Calculated properties

r²SCAN+D3(BJ)-ATM gives a ruthenium atom occupying a tantalum lattice site (site 2 of 2) in anosovite-type Ta3N5 (1/18 substitution) (remark: doubtful: it includes the strain energy of another functional's geometry) a substitution energy of 6.05 eV.
r²SCAN predicts that O substituting for S (site 2 of 4) in Cd8S4SeTe3 (Pm) (1 in 8) has a substitution energy of 0.04 eV.
HSE06 predicts that Sb substituting for Ti in A15 Ti3Ir (Pm-3n) (1 in 24) has a substitution energy of -0.55 eV.
optPBE-vdW predicts that Ga substituting for Zn (site 2 of 2) in CdHgZn2Se4 (P1) (1 in 8) (remark: doubtful: it includes the strain energy of another functional's geometry) has a substitution energy of 0.76 eV.
GGA-PBEsol gives a hafnium atom occupying a niobium lattice site in cubic NbW2 (No. 227) (1/8 substitution) a substitution energy of -1.01 eV.
GGA-PBEsol gives a silicon atom occupying a gallium lattice site in hexagonal Au2Ga2Sn (No. 194) (1/12 substitution) a substitution energy of 0.48 eV.
LDA predicts that a bromine atom occupying an oxygen lattice site in bixbyite Sc2O3 (1/24 substitution) (remark: doubtful: it includes the strain energy of another functional's geometry) has a substitution energy of 6.56 eV.
SevenNet-l3i5 (machine-learned potential) gives a barium atom occupying a lanthanum lattice site (7-fold site) in orthorhombic La3BiO7 (No. 63) (1/12 substitution) a substitution energy of 3.75 eV.